Computed values

A Zn atom (neighbours O at 1.88, 1.93, 1.98 and 2.32 Å; nearest metal In at 2.80 Å; 4.78 Å from the defect) at an O vacancy holding one H (charge 0; as H on metal; the missing O was bonded to 2 In and 2 Zn; nearest metals Zn at 1.7 Å, Zn at 1.7 Å, In at 2.7 Å, Ga at 3.0 Å and In at 3.2 Å) in a-InGaZnO4 model prepared by cooling at 270 K/ps was studied in HSE06 on r2SCAN geometries (remark: a learned potential made the glass; the structure isn't a minimum in HSE06; it may ionize in a larger cell; this form is never the stable one in HSE06), where its atomic s spin population ρ_s in the PAW sphere equals 0.002 electrons, its p contribution to the atom's net spin in its projector augmented-wave (PAW) sphere equals 0.017 electrons and its d-projected spin population within the atomic PAW sphere equals 0.023 electrons.
HF-adsorbed α-cristobalite SiO2 (101) surface, 4.9 single silanol groups/nm² (not dissociated, surface concentration 0.61E14 cm-2) was studied in HSE06-D3//r2SCAN+rVV10 (remark: the same calculation in r2SCAN+rVV10 missed its lab check), where its E_slab+ads − E_slab − E_ads,free equals -0.67 eV.